DFT-LDA gives the ordered Cd<sub>0.5</sub>Zn<sub>0.5</sub>S (11-20) surface [P3m1, No. 156] (6.0 Å film) (remark: doubtful: it includes the strain energy of another functional's geometry) a surface energy of 0.51 J/m².
DFT (PBEsol) predicts that the (110) surface of AlN [Fm-3m] (15.7 Å film) has a surface energy of 3.39 J/m².
DFT-LDA gives the MgSiO<sub>3</sub> perovskite (001) surface (7.1 Å film) a surface energy of 1.76 J/m².
DFT (r2SCAN) gives the (100) surface of GeSiO4 [C2/m] (13.1 Å film) a surface energy of 1.93 J/m².
DFT-LDA predicts that the IrO<sub>2</sub> (100) surface [P4<sub>2</sub>/mnm, No. 136] (11.3 Å film) (remark: doubtful: it includes the strain energy of another functional's geometry) has a surface energy of 2.55 J/m².
PET-OMat-S (machine-learned potential) gives the Sn<sub>2</sub>GePb (11-20) surface [P3m1, No. 156] (4.6 Å film) a surface energy of 0.40 J/m².
PET-OMAD-S (machine-learned potential) gives the (11-20) surface of InGaPAs [P3m1] (8.3 Å film) a surface energy of 0.59 J/m².
DFT (PBE) gives the tetragonal Sr<sub>2</sub>NiWO<sub>6</sub> (100) surface (8.4 Å film) (remark: not the ground state) a surface energy of 0.99 J/m².
PET-OMAD-S (machine-learned potential) gives the ordered Ba<sub>0.5</sub>Ca<sub>0.5</sub>Si<sub>2</sub> (110) surface [C222<sub>1</sub>, No. 20] (19.5 Å film) a surface energy of 0.65 J/m².
DFT (PBE) gives the GeTe (10-10) surface [P6<sub>3</sub>/mmc, No. 194] (14.7 Å film) (remark: doubtful: it includes the strain energy of another functional's geometry) a surface energy of 0.24 J/m².
DFT (PBE) gives the TaW (010) surface [Cmmm, No. 65] (6.9 Å film) a surface energy of 2.82 J/m².
SevenNet-l3i5 (machine-learned potential) predicts that the HfPtSi (010) surface [Pnma, No. 62] (7.7 Å film) has a surface energy of 1.75 J/m².
PET-OMat-S (machine-learned potential) gives the (100) surface of PdNiSi2 [Pmn21] (6.8 Å film) a surface energy of 1.36 J/m².
DFT (PBEsol) gives the (010) surface of RuIrO4 [Cmmm] (9.5 Å film) a surface energy of 1.52 J/m².
DFT-LDA gives the Hf<sub>2</sub>Zr<sub>2</sub>C<sub>3</sub>N (11-20) surface [R-3m, No. 166] (8.2 Å film) (remark: doubtful: it includes the strain energy of another functional's geometry) a surface energy of 3.79 J/m².
DFT (r2SCAN) gives the rock-salt YN (110) surface [Fm-3m, No. 225] (8.6 Å film) a surface energy of 2.54 J/m².